An H on metal at an O vacancy holding one H (charge +1) in InGaZnO4 quenched into the amorphous state at 270 K ps⁻¹ was studied in r2SCAN (remark: such values missed their lab check, which had only other elements; a learned potential made the glass; some sites include a lasting rearrangement of the glass), where its size of the quadrupole coupling C_Q of ²H (mean over the 5 sites where it's bonded to 1 In and 1 Ga) equals 0.062 MHz and its size of the quadrupole coupling C_Q of ²H (mean over the 3 sites where it's bonded to 1 In and 1 Zn) equals 0.062 MHz.